First-principles data

Mg3YN3 (space group Pnma, #62); r2SCAN; formation energy per atom: -1.04 eV/atom